Simulation summary

Task: estimate the r2SCAN meta-GGA result for monoclinic Li6O4 (#10).
Answer: mass density 2.15 g/cm^3, E_compound − E_competing phases 19 meV atom⁻¹ and cohesive energy 3.86 eV/atom